Computed values

Mo(CO)* ⟶ Mo* + CO* dissociation on the Si-terminated (110) facet of Mo3Si by RPBE//rev-vdW-DF2 (remark: this method puts whole depositions too far uphill) -> reaction energy with each species adsorbed separately 0.18 eV
the reaction Ru(C6H6)(chd)* + O* → Ru(cyclo[CCHCHCHCHCH])(chd)* + OH* on Ru(10-15), chd: 1,3-cyclohexadiene by optB88-vdW//rev-vdW-DF2 (remark: this method puts whole depositions too far uphill) -> reaction energy with each species adsorbed separately -1.58 eV
BPSG (Si28B6P4O75 model, Si:B:P = 14:3:2), reaction Si-O + H2 → Si-H + H-O of one molecule with one Si-O bond, at one 1.62 Å bond picked as typical, with the attacked Si bonded to 4 O, and the leaving O to 2 Si at an angle of 143° to the bond by r2SCAN+rVV10 (remark: this method missed its lab check on reaction energies; the glass is a bond-switching model) -> reaction energy ΔE referenced to the isolated molecule and the bare glass, negative if favorable 1.32 eV
W(110) with 0.9×10¹⁴ Br/cm² on its terrace, etch step *W + *Br → WBr(g) (the W is an adatom, and takes Br from the terrace), 1.13 nm² cell by r2SCAN+rVV10 (remark: not checked against measurements) -> surface reaction energy before product desorption 0.36 eV, reaction energy, final state the adsorbed product in its most stable form found 0.19 eV
amorphous Al2O3 with 7.2 OH per 100 Å² of surface, reaction O-H* + MoOCl4 → O-MoOCl3* + HCl, 1.11 nm² cell by HSE06-D3(BJ)//r2SCAN+rVV10 (remark: not checked against measurements; one patch of a glass that a learned potential made; the slab has a lower form) -> energy of the separated products relative to the separated reactants, with surface annealing -1.56 eV
organosilicate glass (SiCOH) with one methyl group to each Si (modelled as Si22C22O33H66), reaction Si-CH3 + H2O → Si-OH + CH4 of one molecule with one Si-CH3 bond, at one 1.84 Å bond picked as typical, with the attacked Si bonded to 3 O and 1 C, and the leaving C to 3 H and 1 Si at angles of 109°, 111° and 113° to the bond by r2SCAN+rVV10 (remark: this method missed its lab check on reaction energies; the glass is a bond-switching model) -> reaction energy E_rxn (w.r.t. the isolated molecule and bare glass, by-product outgassed, negative if downhill) -1.19 eV
Ta(NH)Cl* → Ta(NH)* + Cl* on the N-terminated ε-TaN(10-11) surface by r2SCAN+rVV10//rev-vdW-DF2 (remark: this method puts whole depositions too far uphill) -> reaction energy with each species adsorbed separately 0.32 eV
Mo(110) with 3.6×10¹⁴ F/cm² on its terrace, etch step *MoO2 + *F → MoO2F(g) (the Mo is an adatom, and takes F from the terrace), 1.12 nm² cell by r2SCAN+rVV10 (remark: not checked against measurements) -> surface reaction energy before product desorption 0.83 eV, reaction energy, final state the adsorbed product in its most stable form found 0.16 eV
amorphous Si3N4 with 4.3 NH2 and 4.3 NH per nm², reaction Hhfac → hfac* + H* (by O-H scission, opening one of the surface's Si-N bonds; Hhfac = hexafluoroacetylacetone (enol)), 1.16 nm² cell by rev-vdW-DF2//r2SCAN+rVV10 (remark: not checked against measurements; its edge-sharing tetrahedra may be unusually reactive; one patch of a glass that a learned potential made; the slab has a lower form) -> adsorbed-product state energy with respect to the isolated reactants -0.67 eV
reaction SiBr* + H* → HBr* + Si* on Si-terminated tetragonal MoSi2(112) by rev-vdW-DF2 (remark: not checked against measurements; the surface itself rearranges) -> reaction energy with each species adsorbed separately 1.21 eV
pristine C54-TiSi2(001), reaction AcOH → OAc* + H* (by O-H scission, with further changes of bonds; AcOH = acetic acid), 1.57 nm² cell by RPBE//r2SCAN+rVV10 (remark: not checked against measurements; other bonds change too; the slab has a lower form) -> adsorbed-product state energy with respect to the isolated reactants -1.39 eV
amorphous HfO2 with 6.7 OH per 100 Å² of surface, reaction O-H* + Hf(NEtMe)4 → O-Hf(NEtMe)3* + HNEtMe (Hf(NEtMe)4 = tetrakis(ethylmethylamido)hafnium) at a full inhibitor layer of bis(dimethylamino)dimethylsilane (bound by SiMe2(NMe2)2 + H* → SiC4H12N* + C2H7N; 1.7 per nm²), 1.19 nm² cell by optB88-vdW//r2SCAN+rVV10 (remark: not checked against measurements; a surface atom is drawn up, over an unknown barrier; one patch of a glass that a learned potential made) -> adsorbed-product state energy with respect to the isolated reactants -0.63 eV, ΔE, separated reactants → separated products -0.12 eV